Ti<sub>2</sub>NbC, slab cut parallel to the (100) plane, slab thickness of about 10 Å, indexed in the ordered cell, Ti atoms nearest the surface replaced with Hf
functional: DFT-PBEsol
workfunction: 3.93 eV